formula  space group  system  theory  remark  result
Ge-I  -  boron-vacancy complex, net magnetization 1 μB (q = -2), 0 μB (q = -3)  DD-r2SCAN  the pair isn't bound at some charges; less sure for a partly filled level; depends on the cell's size; such barriers missed their lab check, and real ones can be far lower  classical electron trapping barrier from configuration-coordinate potential energy curves, defect charge -2 before capture 0.01 eV; Marcus barrier for conduction-band electron capture by the -2 charge state 0.02 eV; Marcus barrier height for hole trapping at the defect with charge -3 1.38 eV
cubic Co1 Si2  #225  Nb impurity, chemical potentials bounded by the elemental phases or spontaneous vacancy formation, competing compounds not considered  PBEsol on r2SCAN geometries  not checked against measurements  equilibrium activation energy for diffusion by the interstitial mechanism, relative to its most stable site (Co-rich limit) 2.87 eV; equilibrium activation energy for diffusion by the interstitial mechanism, relative to its most stable site (Si-rich limit) 2.59 eV